Calculated properties

Nb5Se4 in I4/m, niobium-site gallium (GaNb) (7-fold site), sublattice concentration 1/15 / PET-OMat-S (machine-learned potential) / substitution energy 1.4 eV
Ir5Ru4V4 in I4/m, (100) slab, 14.5 Å slab / HSE06 hybrid DFT / density of states within about 0.2 eV of the Fermi level 0.641 states/eV per atom
L12 Pt3Co / PBEsol+SOC / density of states within about 0.4 eV of the Fermi level 1.331 states/eV per atom / largest spin moment on one atom 1.829 μB / largest orbital moment on one atom, in size 0.051 μB [expt.: ordered moment = 1.64 μB (L1_2 ordered, for Co, bulk, chemically ordered, polarized neutron scattering)]
Ga2Al3 in R-3m / HSE06 hybrid DFT / density of states within about 0.4 eV of the Fermi level 0.322 states/eV per atom